Simulation summary

At the r2SCAN+U level, Cs2VF6 (Cmcm) (remark: the magnetic order is undecided) shows a largest site-resolved magnetic moment of 0.76 μ_B, a saturation magnetisation μ_0M_s of 0.07 T and a min(E_non-FM) − E_FM of 0.0 meV per magnetic atom.

According to r2SCAN+U, NaVCl3 (P312) has a largest site-resolved magnetic moment of 2.52 μ_B, a saturation magnetisation μ_0M_s of 0.00 T and a min(E_non-FM) − E_FM of -13.1 meV per magnetic atom.